Calculated properties

formula  symmetry  functional  result
skutterudite Co2Ge3S3  R-3  r²SCAN  elastic stiffness C11 236 GPa; elastic stiffness C12 54.0 GPa; elastic stiffness C13 63.5 GPa; elastic stiffness C33 235 GPa; elastic stiffness C44 97.7 GPa; elastic stiffness C14 10.5 GPa
Mg5ZrAg4  P4/mmm  r²SCAN  elastic stiffness C11 104 GPa; elastic stiffness C12 48.5 GPa; elastic stiffness C13 59.7 GPa; elastic stiffness C33 88.7 GPa; elastic stiffness C44 59.1 GPa; elastic stiffness C66 40.8 GPa
monoclinic Ca3MgRh  C2/m  r²SCAN  elastic stiffness C44 25.4 GPa; elastic stiffness C55 18.6 GPa; elastic stiffness C66 9.2 GPa; elastic stiffness C15 -0.3 GPa; elastic stiffness C25 -1.7 GPa; elastic stiffness C35 -0.8 GPa
monoclinic Fe2SeS3  Pm  r²SCAN  elastic stiffness C44 97.1 GPa; elastic stiffness C55 134 GPa; elastic stiffness C66 136 GPa; elastic stiffness C15 4.9 GPa; elastic stiffness C25 -0.9 GPa; elastic stiffness C35 -6.2 GPa